1. dipolar dissociation (DD) channel e⁻ + ZrI2 → I⁻ + [ZrI]⁺ + e⁻ (gas phase): CCSD(T)//ωB97X-D3(BJ) (remark: not checked against measurements) thermochemical threshold E_th(0 K) 7.40 eV
2. Pca2_1 Hf0.5Zr0.5O2 (001) slab in vacuum (6 cation layers), polar axis [001], Hf planes alternating with Zr planes, adsorbed F⁻ (positive face) and F on O sites (negative face), each at a coverage of 1 per 26 Å²: LDA on r2SCAN+rVV10 geometries (remark: not checked against measurements) surface energy (mean of both faces, relative to the crystal and free HF and H2O at 0 K) 1.17 J m⁻², E − E_ref (ref.: bulk monoclinic P21/c with isolated HF and H2O at 0 K) 365.5 meV per cation, ΔE_bulk of the parent phase relative to the m-phase (P21/c) 43.9 meV per cation, vacuum level of the positively polarized surface relative to the negatively polarized surface -0.90 eV
3. the aqueous oxidation of the Si-H bond of SiH3-H by H2O2, 3 further explicit waters, etchant at 1 mol/L, one-step oxidation: DLPNO-CCSD(T)/CBS//B3LYP-D4 plus ωB97M-V/SMD solvation (remark: this method missed its lab check) G(reactant complex) − G(separated reactants) at 25 °C 26.0 kJ/mol, Gibbs energy of activation Δ‡G at 25 °C referenced to the separated reactants (Si–O and H–O bond making, Si–H and O–O bond breaking) 144.5 kJ/mol, relative Gibbs energy of the post-reaction complex (25 °C, separated reactants as zero) -410.5 kJ/mol
4. amorphous InGaZnO4, Zn atom (bonded to 4 O at 1.92 to 2.00 Å), defect-free, quenched sample 1: HSE06 on r2SCAN geometries (remark: such values missed their lab check; a learned potential made the glass) C_Q (e²qQ/h) of ⁶⁷Zn 30.1 MHz
5. wurtzite AlN, B_{Al}-V_{Al} complex, in the energetically most favorable arrangement on its migration route: DFT (r2SCAN) (remark: a rival form or path lies close; not checked against measurements) lowest principal value of the defect elastic dipole, q = -3, Fermi energy at the valence-band maximum (expansion positive) -27.2 eV, intermediate principal double-force moment of the defect (elastic dipole, positive = expansive), charge -3, Fermi level at the top of the valence band 6.5 eV, maximum eigenvalue of the elastic dipole tensor P_ij for q = -3 and E_F = E_VBM (positive = expansive) 13.0 eV
6. amorphous In-Ga-Zn oxide (In:Ga:Zn = 1:3:6), O atom (neighbours Ga at 1.82 Å (which has 3 O), Zn at 1.88 Å (3 O), Zn at 1.90 Å (4 O); 2.79 Å from the defect) at an O vacancy (charge +1; the missing O was bonded to 2 Ga and 1 Zn; nearest metals Ga at 1.7 Å, Ga at 1.7 Å, Zn at 2.0 Å, Zn at 3.1 Å and Zn at 3.5 Å): HSE06 on r2SCAN geometries (remark: a learned potential made the glass; this form is never the stable one in HSE06) atomic s spin population ρ_s in the PAW sphere 0.008 electrons, p component of the local spin magnetization in the PAW sphere 0.047 electrons
7. CH3C adsorbed on the (110) facet of Al3Ta with Al as the terminating layer: rev-vdW-DF2 sum of net atomic Bader charges over the adsorbate -1.77 e, adsorption-induced work function change at a coverage of one adsorbate per 1.4 nm² 0.03 eV, top harmonic vibrational frequency of the adsorbed species 2938 cm⁻¹
8. Si(CH3)(OH)* dissociation into CH3* and SiOH* on Ru(0001): rev-vdW-DF2 (remark: this method missed its lab check) activation energy (E_a) relative to the adsorbed reactant state 0.40 eV
9. short-circuited Al(110)/Hf0.5Zr0.5O2(001)/Al(110) capacitor with a polar Pca2_1 film, thickness = 8 cation planes, ordered alloy configuration, misfit strain applied to the fcc Al electrodes, abrupt interfaces and a single domain assumed, polarization w.r.t. nonpolar cubic fluorite: TASK on r2SCAN+rVV10 geometries (remark: the same calculation in r2SCAN+rVV10 missed its lab check; the electrode is strained by up to 6.9%; an electrode reconstructed; includes any change in the interface's bonding) electron barrier change ΔΦ_n upon polarization switching (away from the electrode minus toward it) -0.33 eV
10. gas-phase ion-pair formation e⁻ + SiF2(OiPr) → SiF(OiPr)⁺ + F⁻ + e⁻: PBE0-D3(BJ)//ωB97X-D3(BJ) (remark: not checked against measurements) thermochemical threshold E_th(0 K) 10.34 eV
11. amorphous In-Ga-Zn oxide (In:Ga:Zn = 1:3:2), O atom (of a hydroxyl; neighbours Zn at 2.04 Å (which has 4 O), In at 2.13 Å (5 O), Zn at 2.36 Å (5 O); H at 0.971 Å; 0.97 Å from the defect) at interstitial H (charge +1; as a hydroxyl; nearest metals Zn at 2.4 Å, Zn at 2.5 Å, In at 2.6 Å, Zn at 2.7 Å and Zn at 3.0 Å), 1 eV broadening, energy scale calibrated to ZnO's measured peak: r2SCAN with a full core hole (remark: not checked against measurements; a learned potential made the glass) oxygen K-shell absorption cross-section σ at the spectrum's only peak 1.45 Mb
12. tetragonal (P42/nmc) Hf0.5Zr0.5O2 with Ce on 25% of the cation sites, stress-free, one quasi-random Hf12Zr12Ce8O64 cell: r2SCAN+rVV10 mean Ce charge state from Bader partitioning, positive for electron loss 2.41 e, mean Hf charge state from Bader partitioning, positive for electron loss 2.73 e, mean Zr charge state from Bader partitioning, positive for electron loss 2.69 e, mean O charge state from Bader partitioning, positive for electron loss -1.32 e